First-principles data

Cs$_2$PbZn$_2$Te$_4$ [C2/m] / r²SCAN / mean atomic volume: 37.1 A^3/atom
RbAuC$_2$ [P4/mmm] / TM / mean atomic volume: 25.4 A^3/atom